## gaseous HfCl4(OH2), name: aquatetrachlorohafnium
PBE0-D3(BJ)//ωB97X-D3(BJ) results
remark: not checked against measurements
IE_v: 10.84 eV
AIE: 10.01 eV
E(neutral) − E(anion) with both at the neutral equilibrium geometry: 0.46 eV
EA (adiabatic): 0.92 eV
vertical electron detachment energy of the anion: 1.97 eV

## HfO2:Sn (Pca2₁, Sn on 18.8% of cation sites), zero stress, single Hf26Sn6O64 SQS, lowest-energy unconstrained switching path found, 32 f.u. reversed
DFT-r2SCAN results
remark: not checked against measurements; the path passes a structure below both polar states; the saddle is unconfirmed; its saddle is one of uniform reversal
polarization switching barrier: 7.3 meV per formula unit

## net ALD reaction TiF4(g) + 4 SiH2I2(g) → TiSi2(s) + 4 I2(g) + 4 H2(g) + 2 SiF2(g)
r2SCAN+rVV10//rev-vdW-DF2 results
remark: this method missed its lab check, putting depositions too far uphill
reaction energy (electronic): 8.20 eV
ΔG at 200 °C with each gas at 1 bar: 5.24 eV
ΔG at 300 °C with each gas at 1 bar: 4.69 eV
ΔG at 400 °C with each gas at 1 bar: 4.13 eV

## amorphous In-Ga-Zn-O (In:Ga:Zn = 1:1:2), Zn atom (bonded to 3 O; to 4 O without the defect; 1.65 Å from the defect) at an O vacancy (charge 0; the missing O was bonded to 2 In and 2 Zn; nearest metals Zn at 1.7 Å, In at 1.8 Å, In at 2.5 Å, Zn at 2.6 Å and Zn at 3.5 Å)
LAK on r2SCAN geometries results
remark: such values missed their lab check; a learned potential made the glass
⁶⁷Zn quadrupole coupling constant (C_Q): -16.0 MHz

## Ca and Ti co-doped wurtzite AlN (12.5% and 12.5% of cation sites, respectively), zero external stress, random alloy modelled by one Al36Ca6Ti6N48 SQS
r2SCAN+rVV10 results
average QTAIM atomic charge of Al: 2.49 e
average QTAIM atomic charge of Ti: 2.03 e
average QTAIM atomic charge of Ca: 1.43 e
average QTAIM atomic charge of N: -2.30 e

## a C dangling bond (backed by three Si) near the interface of Al2O3 on 4H-SiC(0001), 1.0 Å into the 4H-SiC from interface 2, the C face, (000-1), of 4H-SiC against Al2O3, total charge 0, reaction: C-H → bare C + H in a nearby bond
r2SCAN + transition-state theory with a kT/h prefactor results
remark: one path at one site in one model; the products have a lower arrangement; the same calculation in HSE06 missed its lab check
log10(k_reverse [s⁻¹]) at 125 °C, incl. ZPE: -2.7
log10(k_reverse [s⁻¹]) at 400 °C, incl. ZPE: 3.9

## Si vacancy on Si-terminated W5Si3-type W5Si3(110), ideal bulk termination
RPBE results
remark: the same calculation in r2SCAN missed its lab check on pure metals' adatoms; a lower path may exist; uses lower magnetic states in which it wasn't relaxed; another, rearranged cut of this plane is lower
barrier height for migration crosswise to [001]: 2.09 eV
sum of formation and migration energies for diffusion across [001], stoichiometric composition at 300 °C: 2.31 eV

## α-cristobalite SiO2(101) with 4.9 single silanols per nm², N atom (in C3H10N, which has no bond to the surface; bonded to 2 H and 2 C; donating 2 H bonds to O) of reacted HNEtMe (turned into C3H10N (with H from the slab, with no bond to the surface)), coverage 0.61 per nm²
HSE06 ΔSCF on r2SCAN+rVV10 geometries results
remark: not checked against measurements; other products may be lower
core-level N 1s binding-energy shift (relative to N bonded to H and 2 C in gaseous HNEtMe): 2.29 eV

## Y in place of Hf paired with a vacancy of O at the 180° domain wall on (110) in polar orthorhombic (Pca21) Hf0.5Zr0.5O2, with the tetragonal pattern reversed and the polar layers in register, cations ordered in planes that alternate along c, charge +1, defect at (0, 0, 0) and (0.25, -0.25, -0.25) of the non-polar parent's cell, 3-fold O site, one defect per 74 Å² of wall
HSE06 on r2SCAN+rVV10 geometries results
remark: not checked against measurements; the defect changes its form as the wall passes; uncorrected for its images' field, which can attract the wall
magnitude of the defect energy difference between the two domains: 0.114 eV

## H abstraction from adsorbed AlH2(N(CH3)3), giving AlH(N(CH3)3)* + H*, on Al-terminated RuAl(100)
rev-vdW-DF2 results
remark: this method puts whole depositions too far uphill
reaction energy relative to isolated adsorbed species, without coadsorbate interactions: 0.66 eV

## zinc blende Al0.83Sc0.17N doped with 16.7% Ga on the cation sites, zero external stress, random alloy modelled by one Al32Sc8Ga8N48 SQS
r2SCAN+rVV10 results
remark: not checked against measurements
E − Ewz: 66.5 meV per formula unit

## (0001) face of beta-Si3N4 bearing 6.0 NH2 and 6.0 NH species per square nanometre, surface N atom (bonded to H and Si, and to Si of the adsorbate; donating an H bond to N; level with the adsorbate-free surface's top heavy atom) beside the adsorbed product of the step N-H* + SiMe2(NMe2)2 → N-SiMe2(NMe2)* + HNMe2, at a coverage of 0.67/nm²
PBEsol ΔSCF on r2SCAN+rVV10 geometries results
remark: its lab check passed, but had no case like this; the product may have lower forms
N 1s binding energy (referenced to the vacuum level of the adsorbate-free surface, calibrated to one measured line): 401.21 eV
N 1s binding energy shift relative to the substrate peak: 0.66 eV

## SiO2/Si(001) stack, Si atom (bonded to 1 F at 1.61 Å and 3 Si at 2.33 to 2.43 Å; bonded to the added F; 0.8 Å into the Si from the interface) at a Si dangling bond (backed by three Si) with added F (charge 0; at the interface) in a stack
PBEsol ΔSCF on HSE06 geometries results
remark: atoms' shifts narrowly missed their lab check; one small model of the interface; the frozen core made Si's shifts 12% too large in test molecules
Si 2p core-level binding-energy shift ΔEB from the average peak position inside the pristine silicon: 0.96 eV
silicon 2p chemical shift excluding final-state screening, referred to the average photoemission line inside the Si without the defect: 0.65 eV
final-state relaxation part of the Si 2p chemical shift vs. the average line inside defect-free silicon: 0.31 eV

## polar Pca2₁ ZrO2 containing Er on 12.5% of cation sites together with compensating O-site vacancies on 3.12% of O sites, stress-free, one Zr28Er4O62 SQS, monodomain, 1 = long axis, 3 = polarization direction with fluorite as the nonpolar reference
DFT-PBEsol results
remark: not checked against measurements; a more distorted form of the stress-free polar phase is lower
33 component of the piezoelectric strain tensor d: -1.9 pm/V
31 component of the piezoelectric strain tensor d: 0.8 pm/V
32 component of the piezoelectric strain tensor d: -3.0 pm/V
15 component of the piezoelectric strain tensor d: 0.1 pm/V
24 component of the piezoelectric strain tensor d: 11.8 pm/V
d33,f piezo coefficient of a clamped thin film (c-axis direction): -2.74 pm/V

## 4H-SiC, point defect Y_Si, 4H, Si(k) site, q = -1, defect concentration 1×10²⁰ cm⁻³, free-carrier scattering neglected
PBEsol (partly with r2SCAN force constants) + T-matrix and Boltzmann transport results
remark: the same calculation in r2SCAN missed its lab check on dopants that give free carriers; the defect's scattering is probably a little low; from a small supercell, whose images affect the defect strongly
lattice thermal conductivity perpendicular to the c axis at 300 K: 156 W m⁻¹ K⁻¹
κL ∥ c at 300 K: 135 W m⁻¹ K⁻¹

## HfAu3 (Pmmn), geometry optimized at the r²SCAN level, axis convention a < c < b
DFT-PBEsol results
a-axis ρ₀λ figure of merit in the constant-mean-free-path approximation: 16.5 ×10⁻¹⁶ Ω m²
(ρ₀λ)_b, constant mean free path: 9.43 ×10⁻¹⁶ Ω m²
c-axis ρ₀λ figure of merit in the constant-mean-free-path approximation: 22.5 ×10⁻¹⁶ Ω m²
product of bulk resistivity and electron mean free path ρ0λ (constant λ, conductivity averaged over directions): 14.2 ×10⁻¹⁶ Ω m²

## TiN(111), with a full layer of O in the places of the next N, and H on one O in three versus methylated amorphous SiO2 (a model of SiOCH), with 2.8 Si-CH3 and 1.4 OH per nm², initial uptake of bis(ethylcyclopentadienyl)ruthenium after the inhibitor acetic acid (100 Pa; a full layer wherever it stays), precursor at 10 Pa
transition-state theory on rev-vdW-DF2//r2SCAN+rVV10 (no better than guessing on published processes) results
remark: this method missed its lab check on sticking probabilities; first steps on ideal surfaces, not a film's selectivity; one patch of a glass that a learned potential made; the slab may have a lower form; this approach missed its lab check on selectivity; uptake on oxidised TiN is rough
log10(rate on oxidised TiN / rate on SiOCH) at 150 °C: 11.1
log10(rate on oxidised TiN / rate on SiOCH) at 250 °C: 8.0
log10(rate on oxidised TiN / rate on SiOCH) at 350 °C: 6.0

## gas-phase reaction GaCl3(OMe2) → GaCl3 + Me2O
ωB97M-V//PBE0-D3(BJ) results
remark: this method missed its lab check
bond dissociation energy at 298 K (as an enthalpy): 102.8 kJ/mol
free energy change ΔG for the reaction at 298 K, 1 bar: 58 kJ/mol
free energy change ΔG for the reaction at 500 K, 1 bar: 26 kJ/mol
free energy change ΔG for the reaction at 700 K, 1 bar: -5 kJ/mol

## amorphous In-Ga-Zn-O (In:Ga:Zn = 1:1:4), O atom (bonded to 1 In and 3 Zn at 1.94 to 2.13 Å), quenched sample no. 4, free of defects
HSE06 on r2SCAN geometries results
remark: such values missed their lab check; a learned potential made the glass
¹⁷O QCC (C_Q): -3.45 MHz

## reaction of surface-bound Si3H8 with one chlorine adatom to yield SiH3SiH2SiH2 and HCl, both adsorbed, on the Si-terminated (210) face of TiSi (b axis shortest, a axis longest)
rev-vdW-DF2 results
remark: not checked against measurements; an adsorbate has partly split
reaction energy relative to isolated adsorbed species, without coadsorbate interactions: 0.90 eV

## initially bare amorphous Al2O3, after adsorbing 7.2 HCl per nm², 1.11 nm² cell
r2SCAN+rVV10 results
remark: a rebuilt layer, which a real surface needn't reach; from a provisional projection; one patch of a glass that a learned potential made
pre-modification mean ICOHP of the back bonds to O that survive, at surface Al that becomes bonded to 1 added Cl: -5.72 eV
avg. ICOHP (Al–O back bonds, intact), after modification, surface Al bound to 1 added Cl: -5.13 eV

## pair of neutral Ru and Rh atoms in vacuum, lowest-energy state found, μ > 0 for Rh(δ+) polarity
scalar-relativistic r2SCAN results
dipole moment at a separation of 1.3 Å: -0.24 D
dipole moment at a separation of 1.4 Å: -0.16 D
dipole moment at a separation of 1.5 Å: -0.12 D
dipole moment at a separation of 1.6 Å: -0.52 D
dipole moment at a separation of 1.8 Å: -0.08 D
dipole moment at a separation of 2 Å: -0.28 D

## Ru_Co defect at a site 1.9 Å under the (0001) surface of ferromagnetically ordered Co
BEEF-vdW on rescaled rev-vdW-DF2 geometries results
remark: the same calculation in rev-vdW-DF2 missed its lab check on pure metals
energy to replace one cobalt atom with ruthenium, using solid ruthenium and ferromagnetic solid cobalt as reservoirs: 0.79 eV
E_segr from a like site at 4.0 Å depth to this site (negative if exothermic): 0.09 eV

## CaSi2 (R-3m)
RPBE results
remark: not checked against measurements
Schottky formation energy per f.u. (isolated vacancies): 2.44 eV
energy to form two complementary antisites, unbound and far apart: 5.31 eV
EFP(Ca) for a non-interacting vacancy and interstitial: 4.54 eV
EFP(Si) for a non-interacting vacancy and interstitial: 2.85 eV